First-principles data

Crystal	Symmetry	Case	Functional	Result	measured
Pr3CoO6	Cmc21	-	r2SCAN+U	density 6.24 g/cm³; energy above competing phases 13 meV/atom	-
LaPd₆Si₃	#62	-	r²SCAN	density 8.50 g/cm³; energy above competing phases 137 meV/atom; cohesive energy 4.93 eV/atom; states at Fermi level 0.41 per eV per atom	-
Ge₂Li₂Mo₉O₂₄Y₂	#166	-	r2SCAN+rVV10	density 5.53 g/cm³; energy above competing phases 42 meV/atom; cohesive energy 5.97 eV/atom; states at Fermi level 0.17 per eV per atom	-
Mg3O2S	C2/m	-	r2SCAN+rVV10	density 2.69 g/cm³; energy above competing phases 77 meV/atom; cohesive energy 4.88 eV/atom	-
Sc2NbO5	P21/c	-	r²SCAN	density 4.67 g/cm³; energy above competing phases 68 meV/atom; cohesive energy 7.00 eV/atom	-
CaN₂SnZn	#61	-	r²SCAN	density 5.71 g/cm³; energy above competing phases -56 meV/atom; cohesive energy 3.85 eV/atom	-
Ga₃O₄	#2	-	r²SCAN	density 5.59 g/cm³; energy above competing phases 94 meV/atom; cohesive energy 4.74 eV/atom	-
Bi₅Mn₇O₁₈	#2	-	r²SCAN	density 7.44 g/cm³; energy above competing phases 90 meV/atom; cohesive energy 4.53 eV/atom	-
BaCl2	P63/mmc	-	r2SCAN+rVV10	density 4.21 g/cm³; energy above competing phases 93 meV/atom; cohesive energy 4.55 eV/atom	BaCl2 (Pnma): density = 3.86 g/cm³ (anhydrous), cohesive energy = 305.5 kcal/mol (experimental atomization energy per formula unit)
Hf₂O₅Pd	#10	-	r²SCAN	density 8.95 g/cm³; energy above competing phases 142 meV/atom; cohesive energy 6.73 eV/atom	-
Au₂BaCu₂Ni₂Sn₂Zn	#44	-	r²SCAN	density 9.42 g/cm³; energy above competing phases 52 meV/atom; cohesive energy 3.73 eV/atom; states at Fermi level 0.46 per eV per atom	-
Be₁₂C₁₀Cr₂Ta₃	#123	-	r²SCAN	density 6.64 g/cm³; cohesive energy 5.90 eV/atom; states at Fermi level 0.123 per eV per atom	-
As₄FeOY₄	#59	-	r2SCAN+rVV10	density 5.61 g/cm³; energy above competing phases 131 meV/atom; cohesive energy 5.50 eV/atom; states at Fermi level 0.07 per eV per atom	-
CaFeIn3O4	C2/m	-	r²SCAN	density 6.46 g/cm³; energy above competing phases 84 meV/atom; cohesive energy 4.49 eV/atom; states at Fermi level 0.13 per eV per atom	-
B₂FeO₆Ti	#2	-	r2SCAN+U	density 3.58 g/cm³; energy above competing phases 50 meV/atom	-
Au₂SiTe₅W	#2	-	r2SCAN+rVV10	density 8.43 g/cm³; energy above competing phases 96 meV/atom; cohesive energy 3.73 eV/atom; states at Fermi level 0.19 per eV per atom	-
As₁₂V₁₁	#148	-	r²SCAN	density 6.31 g/cm³; energy above competing phases 43 meV/atom; cohesive energy 4.32 eV/atom; states at Fermi level 0.46 per eV per atom	-
CoSi₂Sn	#127	-	r²SCAN	density 4.85 g/cm³; energy above competing phases 538 meV/atom; cohesive energy 4.09 eV/atom; states at Fermi level 0.38 per eV per atom	-
Y3InN4	Cmcm	-	r²SCAN	density 6.18 g/cm³; energy above competing phases 54 meV/atom; cohesive energy 5.68 eV/atom	-
CMn₄OsRuZn₂	#47	-	r²SCAN	density 9.40 g/cm³; cohesive energy 4.23 eV/atom; states at Fermi level 0.642 per eV per atom	-
Sb₄Sc₃Sr₃	#10	-	r²SCAN	density 4.71 g/cm³; energy above competing phases 60 meV/atom; cohesive energy 3.84 eV/atom; states at Fermi level 0.34 per eV per atom	-
Cd₂Na₂OTe₂	#12	-	r²SCAN	density 5.03 g/cm³; energy above competing phases 96 meV/atom; cohesive energy 2.58 eV/atom	-
Mo (molybdenum)	#223	no spin	r²SCAN	density 10.03 g/cm³; cohesive energy 5.52 eV/atom; states at Fermi level 0.515 per eV per atom	Mo (bc cubic, Im-3m): density = 10.2 g/cm³ (293 K); Mo (bcc, Im-3m): cohesive energy = 6.82 eV per atom
Cr4AlB4	Immm	no spin	r²SCAN	density 5.83 g/cm³; cohesive energy 5.12 eV/atom; states at Fermi level 0.327 per eV per atom	-
Ba₂Cu₂Nd₂O₁₁Ti₂	#123	-	r²SCAN	density 6.61 g/cm³; energy above competing phases -6 meV/atom	-
H₆LiMgRh	#216	-	r²SCAN	density 3.27 g/cm³; energy above competing phases -30 meV/atom; cohesive energy 2.94 eV/atom	-
Ge₂HfN₅Sc	#2	-	r²SCAN	density 6.56 g/cm³; cohesive energy 5.67 eV/atom	-
CuFe₄GaPt₂	#139	-	r²SCAN	density 11.81 g/cm³; energy above competing phases 46 meV/atom; cohesive energy 4.84 eV/atom; states at Fermi level 0.45 per eV per atom	-
Co₃VY	#59	-	r²SCAN	density 6.85 g/cm³; energy above competing phases 67 meV/atom; cohesive energy 4.67 eV/atom; states at Fermi level 0.65 per eV per atom	-
Pd3AgGe	Pbcm	-	r²SCAN	density 10.39 g/cm³; energy above competing phases 94 meV/atom; cohesive energy 4.08 eV/atom; states at Fermi level 0.32 per eV per atom	-
Mg₃O₅Zn₂	#63	-	r²SCAN	density 4.24 g/cm³; energy above competing phases 62 meV/atom; cohesive energy 4.60 eV/atom	-
V₂O₃ (vanadium sesquioxide)	#60	-	r2SCAN+U	density 5.06 g/cm³; energy above competing phases 45 meV/atom	V2O3 (karelianite, R-3c): density = 5.0216 g/cm³ (X-ray density)